Calculated properties

With LDA, we obtain for tetragonal In2AsSb(110) surface (No. 122) (13.4 Å thick film) (remark: doubtful: it includes the strain energy of another functional's geometry) a surface formation energy of 0.57 J m-2.
Calculations on rhombohedral Al2HfSc4(0001) surface (No. 166) (14.5 Å thick film) with r2SCAN yield an E_vac − E_F of 2.90 eV.
With PBEsol, we obtain for tetragonal PdFeYSi2(100) surface (No. 119) (11.8 Å thick film) an average distance from each atom to its closest neighbor of 2.453 angstrom, an extent of the slab's atomic coordinates along the surface normal of 10.21 angstrom and a shortest interatomic distance of 2.282 angstrom.
Calculations on tetragonal PtIrCaSi2 (No. 129) with PBEsol yield a DOS within ~0.2 eV of E_F of 0.370 states/eV per atom, a shear modulus (VRH average) of 64.15 GPa, an E_VRH of 169.0 GPa, a single-crystal elastic constant C11 of 240.5 GPa, a single-crystal elastic constant C12 of 111.5 GPa and a single-crystal elastic constant C13 of 116.1 GPa.
With PBEsol, we obtain for monoclinic TiSe2O6 (No. 14) a median optical transition energy of 5.926 eV.
Calculations on tetragonal CuNiRu2 (No. 123) with SevenNet-l3i5 (machine-learned potential) yield a lowest ω_opt(Γ) (< 0 if imaginary) of 79.17 cm^-1.
With HSE06, we obtain for YbSi3 (I4/mmm) a DOS within ~0.4 eV of E_F of 0.301 states/eV per atom.
Calculations on orthorhombic Al3Ga2P4As(010) surface (No. 44) (7.8 Å thick film) with HSE06 yield an electron affinity χ of 4.03 eV.
With HISS, we obtain for the (100) surface of Rb4IrO4 (I4/m) (16.3 Å film) (remark: not the ground state) an electron affinity χ of 0.93 eV.
Calculations on a 2D sheet of GaSe with HSEsol yield a calculated maximum gap around the Fermi energy of 2.654 eV and a calculated energy gap between occupied and unoccupied states of 2.654 eV.
With HSE06, we obtain for monoclinic Ta3Hf2Ge4 (No. 14) a DOS within ~0.4 eV of E_F of 0.302 states/eV per atom.
Calculations on hexagonal SnPdSc (No. 189) with MS2 yield a DOS within ~0.4 eV of E_F of 0.375 states/eV per atom.
Calculations on cubic BiRb3(110) surface (No. 225) (6.3 Å thick film) with r²SCAN+SOC (remark: doubtful: it includes the strain energy of another functional's geometry) yield a surface formation energy of 0.17 J m-2.
With PBEsol, we obtain for iron-site osmium (next to 4 Hf and 4 Zr) in tetragonal Fe4ZrHf3 (No. 123) (site fraction 1/16) an a-axis lattice constant of 3.113 angstrom, a cell parameter along the c axis of 12.47 angstrom, a doped-site bond distance d_avg, averaged over the 8 nearest neighbours of 2.730 angstrom and a change in cell volume per atom of 0.980 %.
Calculations on neutral interstitial germanium in tetragonal SnNi4Y2Ge3 (No. 115) (vs. pure elements, 30 atoms/cell) with rVV10 (remark: doubtful: it includes the strain energy of another functional's geometry) yield a ΔE_f of 2.81 eV.
Calculations on trigonal MnScCsBr6(11-20) surface (No. 149) (6.8 Å thick film) with r2SCAN yield an ionization energy of 6.72 eV.